Task: estimate the PET-MAD-S 1.6 (machine-learned potential) result for Rh3Ga (P63/mmc, no. 194).
Answer: G_VRH 50.87 GPa, Hill-averaged Young's modulus 141.8 GPa, second-order elastic constant C11 320.5 GPa, second-order elastic constant C12 179.7 GPa, second-order elastic constant C13 156.3 GPa and second-order elastic constant C33 378.8 GPa

Q: What does MACE-MPA-0 (machine-learned potential) give for Sr2ThAg2S5 (C2/m)?
A: The G_VRH is 18.05 GPa, the Hill-averaged Young's modulus is 46.90 GPa, the Poisson's ratio (Hill) is 0.299, the polycrystalline longitudinal sound velocity is 3.480 km s⁻¹, the S-wave velocity of the polycrystalline material is 1.863 km s⁻¹ and the θD from elastic constants is 211.8 K.

Task: estimate the PET-OMAD-S (machine-learned potential) result for Sr2ZnPbS4 (P2/m).
Answer: G_VRH 25.14 GPa, Hill-averaged Young's modulus 63.75 GPa, Poisson's ratio (Hill) 0.268, polycrystalline longitudinal sound velocity 3.985 km s⁻¹, S-wave velocity of the polycrystalline material 2.244 km s⁻¹ and θD from elastic constants 257.8 K

Task: estimate the PET-OMAD-S (machine-learned potential) result for SnPb3SeTe3 (R3m).
Answer: G_VRH 20.83 GPa, Hill-averaged Young's modulus 53.41 GPa, second-order elastic constant C11 68.83 GPa, second-order elastic constant C12 19.24 GPa, second-order elastic constant C13 34.71 GPa and second-order elastic constant C33 52.34 GPa

Task: estimate the SevenNet-0 (machine-learned potential) result for Mg2InSbN4 (Pmn21, no. 31).
Answer: G_VRH 54.16 GPa, Hill-averaged Young's modulus 141.1 GPa, Poisson's ratio (Hill) 0.302, polycrystalline longitudinal sound velocity 6.247 km s⁻¹, S-wave velocity of the polycrystalline material 3.325 km s⁻¹ and θD from elastic constants 454.0 K

Task: estimate the BLYP+SOC result for Cs4CuBr3 (Cmmm, no. 65).
Answer: G_VRH 4.39 GPa, Hill-averaged Young's modulus 11.03 GPa, highest zone-center phonon frequency of the computed cell 72.41 cm⁻¹, Poisson's ratio (Hill) 0.258, polycrystalline longitudinal sound velocity 2.062 km s⁻¹ and S-wave velocity of the polycrystalline material 1.178 km s⁻¹

Task: estimate the SevenNet-l3i5 (machine-learned potential) result for Ca2Ni3Sn (R-3m).
Answer: G_VRH 32.09 GPa, Hill-averaged Young's modulus 85.02 GPa, second-order elastic constant C11 121.3 GPa, second-order elastic constant C12 51.22 GPa, second-order elastic constant C13 60.85 GPa and second-order elastic constant C33 142.7 GPa

Q: What does SevenNet-0 (machine-learned potential) give for FePtNi2 (P4/mmm)?
A: The G_VRH is 42.99 GPa, the Hill-averaged Young's modulus is 115.7 GPa, the second-order elastic constant C11 is 143.9 GPa, the second-order elastic constant C12 is 110.5 GPa, the second-order elastic constant C13 is 109.3 GPa and the second-order elastic constant C33 is 183.3 GPa.